First-principles data

Task: estimate the DFT-r2SCAN result for the (001) surface of monoclinic TiSi8N12 (P2_1/m, no. 11) (remark: perhaps lowered by a distortion).
Answer: surface energy 2.46 J/m²